1. MgIr4Ge6 (space group I-42m, #121): r2SCAN meta-GGA average interband ε₂ between 800 and 2500 nm 13
2. TaNbMn (space group I4mm): r2SCAN meta-GGA average interband ε₂ between 800 and 2500 nm 33
3. MgZrBi (space group P4/nmm): r2SCAN meta-GGA average interband ε₂ between 800 and 2500 nm 4.1
4. LaPt2P2 (space group I4/mmm): r2SCAN meta-GGA average interband ε₂ between 800 and 2500 nm 22
5. ordered Hf0.5Zr0.5B2 (space group Pmmm, #47): r2SCAN meta-GGA average interband ε₂ between 800 and 2500 nm 25
6. LaGaC (space group C2/m, #12): r2SCAN meta-GGA average interband ε₂ between 800 and 2500 nm 23
7. Ti4InGaN2 (space group P-6m2, #187): r2SCAN meta-GGA average interband ε₂ between 800 and 2500 nm 29
8. Zr6RhZn (space group R-3): r2SCAN meta-GGA average interband ε₂ between 800 and 2500 nm 56
9. Zr3Te4 (space group P63/m, #176): r²SCAN+rVV10 average interband ε₂ between 800 and 2500 nm 24
10. Eu5Cd2Sb5F (space group Cmcm, #63): r²SCAN+rVV10 average interband ε₂ between 800 and 2500 nm 7.0
11. HfAg2 (space group I4/mmm): r2SCAN meta-GGA average interband ε₂ between 800 and 2500 nm 23
12. AgMg5S6 (space group C2/m, #12): r2SCAN meta-GGA average interband ε₂ between 800 and 2500 nm 4.8
13. Ca3Pt7Si2 (space group R-3m, #166): r2SCAN meta-GGA average interband ε₂ between 800 and 2500 nm 41
14. W2NiIr (space group Pmm2, #25): r2SCAN meta-GGA average interband ε₂ between 800 and 2500 nm 45
15. SrPt2Zn2 (space group I4/mmm, #139): r2SCAN meta-GGA average interband ε₂ between 800 and 2500 nm 50
16. MnNiIr6 (space group P4/mmm, #123): r2SCAN meta-GGA average interband ε₂ between 800 and 2500 nm 79